DFT results

According to transition-state theory on CCSD(T)//PBE0-D3(BJ), the gas-phase reaction InCl2(OtBu) → InCl2(OH) + Me2C=CH2 (remark: not checked against measurements) has a log10 of the HPL rate constant k∞ in s⁻¹ at 200 °C of -12.3, a log10 of the HPL rate constant k∞ in s⁻¹ at 300 °C of -7.6 and a log10 of the HPL rate constant k∞ in s⁻¹ at 400 °C of -4.3.

At the transition-state theory on r2SCAN-D4//PBE0-D3(BJ) level, the gas-phase reaction InH2(NH2) → InH + NH3 (remark: not checked against measurements) shows a log10 of the HPL rate constant k∞ in s⁻¹ at 200 °C of -7.8, a log10 of the HPL rate constant k∞ in s⁻¹ at 300 °C of -4.1 and a log10 of the HPL rate constant k∞ in s⁻¹ at 400 °C of -1.5.

At the transition-state theory on ωB97M(2)//PBE0-D3(BJ) level, the gas-phase reaction ZrCl3(NEtMe) → ZrCl3(NHMe) + C2H4 (remark: not checked against measurements) shows a log10 of the HPL rate constant k∞ in s⁻¹ at 200 °C of -21.0, a log10 of the HPL rate constant k∞ in s⁻¹ at 300 °C of -14.9 and a log10 of the HPL rate constant k∞ in s⁻¹ at 400 °C of -10.6.

According to transition-state theory on ωB97M-V//PBE0-D3(BJ), the gas-phase reaction TaF4(NHMe) → TaHF4 + HN=CH2 (remark: not checked against measurements; the saddle lies below the separated products) has a log10 of the HPL rate constant k∞ in s⁻¹ at 200 °C of -9.0, a log10 of the HPL rate constant k∞ in s⁻¹ at 300 °C of -5.1 and a log10 of the HPL rate constant k∞ in s⁻¹ at 400 °C of -2.4.

According to transition-state theory on ωB97M(2)//PBE0-D3(BJ), the gas-phase reaction Ti(NiPr2)4 → TiH(NiPr2)3 + iPrN=CMe2 (remark: not checked against measurements) has a log10 of the HPL rate constant k∞ in s⁻¹ at 200 °C of -7.8, a log10 of the HPL rate constant k∞ in s⁻¹ at 300 °C of -4.1 and a log10 of the HPL rate constant k∞ in s⁻¹ at 400 °C of -1.4.

At the transition-state theory on r2SCAN-D4//PBE0-D3(BJ) level, the gas-phase reaction HfCl3(NMe2) → HfHCl3 + MeN=CH2 (remark: not checked against measurements; the saddle lies below the separated products) shows a log10 of the HPL rate constant k∞ in s⁻¹ at 200 °C of -7.9, a log10 of the HPL rate constant k∞ in s⁻¹ at 300 °C of -4.2 and a log10 of the HPL rate constant k∞ in s⁻¹ at 400 °C of -1.6.

At the transition-state theory on CCSD(T)//PBE0-D3(BJ) level, the gas-phase reaction GeCl3(O2CH) → GeHCl3 + CO2 (remark: not checked against measurements) shows a log10 of the HPL rate constant k∞ in s⁻¹ at 200 °C of -10.6, a log10 of the HPL rate constant k∞ in s⁻¹ at 300 °C of -6.5 and a log10 of the HPL rate constant k∞ in s⁻¹ at 400 °C of -3.5.

According to transition-state theory on ωB97M-V//PBE0-D3(BJ), the gas-phase reaction ZnMe(NEtMe) → ZnMe(NHMe) + C2H4 (remark: not checked against measurements) has a log10 of the HPL rate constant k∞ in s⁻¹ at 200 °C of -16.3, a log10 of the HPL rate constant k∞ in s⁻¹ at 300 °C of -11.1 and a log10 of the HPL rate constant k∞ in s⁻¹ at 400 °C of -7.4.

At the transition-state theory on r2SCAN-D4//PBE0-D3(BJ) level, the gas-phase reaction InMe2(OiPr) → InHMe2 + Me2CO (remark: not checked against measurements; the saddle lies below the separated products) shows a log10 of the HPL rate constant k∞ in s⁻¹ at 200 °C of 3.2, a log10 of the HPL rate constant k∞ in s⁻¹ at 300 °C of 4.9 and a log10 of the HPL rate constant k∞ in s⁻¹ at 400 °C of 6.2.

At the transition-state theory on ωB97M-V//PBE0-D3(BJ) level, the gas-phase reaction In(NEtMe)3 → In(NHMe)(NEtMe)2 + C2H4 (remark: not checked against measurements) shows a log10 of the HPL rate constant k∞ in s⁻¹ at 200 °C of -15.9, a log10 of the HPL rate constant k∞ in s⁻¹ at 300 °C of -10.8 and a log10 of the HPL rate constant k∞ in s⁻¹ at 400 °C of -7.2.

At the transition-state theory on ωB97M(2)//PBE0-D3(BJ) level, the gas-phase reaction Sr(OiPr)2 → Sr(OH)(OiPr) + propene (remark: not checked against measurements) shows a log10 of the HPL rate constant k∞ in s⁻¹ at 200 °C of -15.5, a log10 of the HPL rate constant k∞ in s⁻¹ at 300 °C of -10.5 and a log10 of the HPL rate constant k∞ in s⁻¹ at 400 °C of -6.9.

According to transition-state theory on CCSD(T)//PBE0-D3(BJ), the gas-phase reaction BCl2(OMe) → BHCl2 + HCHO (remark: not checked against measurements) has a log10 of the HPL rate constant k∞ in s⁻¹ at 200 °C of -18.4, a log10 of the HPL rate constant k∞ in s⁻¹ at 300 °C of -12.8 and a log10 of the HPL rate constant k∞ in s⁻¹ at 400 °C of -8.9.

At the transition-state theory on PBE0-D3(BJ)//ωB97M-V level, the gas-phase reaction Mo(OEt)4 → MoH(OEt)3 + MeCHO (remark: not checked against measurements; the saddle lies below the separated products) shows a log10 of the HPL rate constant k∞ in s⁻¹ at 200 °C of -1.1, a log10 of the HPL rate constant k∞ in s⁻¹ at 300 °C of 1.4 and a log10 of the HPL rate constant k∞ in s⁻¹ at 400 °C of 3.2.

At the transition-state theory on CCSD(T)//PBE0-D3(BJ) level, the gas-phase reaction InH2(OiPr) → InH + iPrOH (remark: not checked against measurements) shows a log10 of the HPL rate constant k∞ in s⁻¹ at 200 °C of -6.4, a log10 of the HPL rate constant k∞ in s⁻¹ at 300 °C of -3.0 and a log10 of the HPL rate constant k∞ in s⁻¹ at 400 °C of -0.6.

According to transition-state theory on r2SCAN-D4//PBE0-D3(BJ), the gas-phase reaction Sn(vinyl)4 → SnH(vinyl)3 + C2H2 (remark: not checked against measurements) has a log10 of the HPL rate constant k∞ in s⁻¹ at 200 °C of -20.5, a log10 of the HPL rate constant k∞ in s⁻¹ at 300 °C of -14.5 and a log10 of the HPL rate constant k∞ in s⁻¹ at 400 °C of -10.3.

At the transition-state theory on PBE0-D3(BJ) level, the gas-phase reaction Lu(NMe2)3 → LuH(NMe2)2 + MeN=CH2 (remark: not checked against measurements; the saddle lies below the separated products) shows a log10 of the HPL rate constant k∞ in s⁻¹ at 200 °C of -2.2, a log10 of the HPL rate constant k∞ in s⁻¹ at 300 °C of 1.5 and a log10 of the HPL rate constant k∞ in s⁻¹ at 400 °C of 4.1.

According to transition-state theory on r2SCAN-D4//PBE0-D3(BJ), the gas-phase reaction SnH3(CF3) → SnH2 + CHF3 (remark: not checked against measurements) has a log10 of the HPL rate constant k∞ in s⁻¹ at 200 °C of -8.8, a log10 of the HPL rate constant k∞ in s⁻¹ at 300 °C of -4.8 and a log10 of the HPL rate constant k∞ in s⁻¹ at 400 °C of -2.1.

At the transition-state theory on r2SCAN-D4//PBE0-D3(BJ) level, the gas-phase reaction SiH3(NEtMe) → SiH4 + MeN=CHMe (remark: not checked against measurements) shows a log10 of the HPL rate constant k∞ in s⁻¹ at 200 °C of -17.7, a log10 of the HPL rate constant k∞ in s⁻¹ at 300 °C of -12.3 and a log10 of the HPL rate constant k∞ in s⁻¹ at 400 °C of -8.4.

At the transition-state theory on PBE0-D3(BJ)//ωB97M-V level, the gas-phase reaction Ti(NMe2)3(OtBu) → Ti(NMe2)3(OH) + Me2C=CH2 (remark: not checked against measurements) shows a log10 of the HPL rate constant k∞ in s⁻¹ at 200 °C of -13.4, a log10 of the HPL rate constant k∞ in s⁻¹ at 300 °C of -8.7 and a log10 of the HPL rate constant k∞ in s⁻¹ at 400 °C of -5.3.

At the transition-state theory on CCSD(T)//PBE0-D3(BJ) level, the gas-phase reaction S(OiPr)2 → S(OH)(OiPr) + propene (remark: not checked against measurements) shows a log10 of the HPL rate constant k∞ in s⁻¹ at 200 °C of -11.3, a log10 of the HPL rate constant k∞ in s⁻¹ at 300 °C of -6.9 and a log10 of the HPL rate constant k∞ in s⁻¹ at 400 °C of -3.7.

At the transition-state theory on r2SCAN-D4//PBE0-D3(BJ) level, the gas-phase reaction Ag(NMe2) → AgH + MeN=CH2 (remark: not checked against measurements) shows a log10 of the HPL rate constant k∞ in s⁻¹ at 200 °C of -2.7, a log10 of the HPL rate constant k∞ in s⁻¹ at 300 °C of 0.2 and a log10 of the HPL rate constant k∞ in s⁻¹ at 400 °C of 2.2.

At the transition-state theory on ωB97M-V//PBE0-D3(BJ) level, the gas-phase reaction S(OiPr)2 → SH(OiPr) + Me2CO (remark: not checked against measurements) shows a log10 of the HPL rate constant k∞ in s⁻¹ at 200 °C of -11.9, a log10 of the HPL rate constant k∞ in s⁻¹ at 300 °C of -7.4 and a log10 of the HPL rate constant k∞ in s⁻¹ at 400 °C of -4.2.

According to transition-state theory on r2SCAN-D4//PBE0-D3(BJ), the gas-phase reaction AlH2(NHMe) → AlH + MeNH2 (remark: not checked against measurements; the program warned about an electronic state) has a log10 of the HPL rate constant k∞ in s⁻¹ at 200 °C of -15.8, a log10 of the HPL rate constant k∞ in s⁻¹ at 300 °C of -10.7 and a log10 of the HPL rate constant k∞ in s⁻¹ at 400 °C of -7.1.

According to transition-state theory on ωB97M-V, the gas-phase reaction Hf(MeCp)Et3 → Hf(MeCp)HEt2 + C2H4 (remark: not checked against measurements; the saddle lies below the separated products) has a log10 of the HPL rate constant k∞ in s⁻¹ at 200 °C of -0.7, a log10 of the HPL rate constant k∞ in s⁻¹ at 300 °C of 1.5 and a log10 of the HPL rate constant k∞ in s⁻¹ at 400 °C of 3.2.